Calculated properties

| compound | symmetry | theory | N(E_F) [per eV per atom] |
|---|---|---|---|
| TiRuPt | Amm2 | DFT-r2SCAN | 0.71 |
| In3Zr12Hf | P4/mmm | DFT-r2SCAN | 0.93 |
| Bi8Au2Rh3 | Cmmm | r²SCAN+rVV10 | 0.53 |
| SrYbCd2Bi4 | I4mm | r²SCAN+rVV10 | 0.32 |
| Ni2NbP2 | P-3m1 | DFT-r2SCAN | 0.60 |
| AlPdPt2 | P4/mbm | DFT-r2SCAN | 0.71 |
| Ba2GeSbTe5 | Cmc21 | r²SCAN+rVV10 | 0.083 |
| Ni2IrSn4 | R-3m | DFT-r2SCAN | 0.37 |
| BiRhSm | Pnma | DFT-r2SCAN | 0.55 |
| CoMo2TiP4 | P-3m1 | DFT-r2SCAN | 0.56 |
| SnPt2U2 | P42/mnm | DFT-r2SCAN | 0.77 |
| RuAgSbO6 | C2/c | DFT-r2SCAN | 0.025 |
| Mo2NbTaB4 | Amm2 | DFT-r2SCAN | 0.39 |
| Au2Pd9Nb | P4/mmm | DFT-r2SCAN | 0.77 |
| AuAgTl2Te2 | P-6m2 | r²SCAN+rVV10 | 0.012 |
| Zn2AuPd | P4/mmm | DFT-r2SCAN | 0.32 |
| Al4Nb2Hf | I4/mmm | DFT-r2SCAN | 0.23 |
| InCu2Te3 | Imm2 | r²SCAN+rVV10 | 0.42 |
| Au4MgBa2Sb3 | P-4m2 | r²SCAN+rVV10 | 0.33 |
| Hg4MgTe5 | P3m1 | r²SCAN+rVV10 | 0.004 |
| Sc5Rh2Ga5 | Immm | DFT-r2SCAN | 0.72 |
| Zn8Co4Y | I4/mmm | DFT-r2SCAN | 0.39 |
| ZnNi8Si2 | C2/m | DFT-r2SCAN | 0.60 |
| TaRh6Zn5 | Cmmm | DFT-r2SCAN | 0.36 |